Calculated properties

crystal; symmetry; case; theory; formation energy per atom [eV per atom]
GaCo35Y12B24; Cmmm; -; DFT (r2SCAN); -0.39
CdMg8Na7OF23; Pm; -; r2SCAN+rVV10; -3.46
AlMnNb4Si2; I4/mcm; -; DFT (r2SCAN); -0.51
La3CBi; P4/mbm; nonmagnetic calculation; r2SCAN+rVV10; -0.66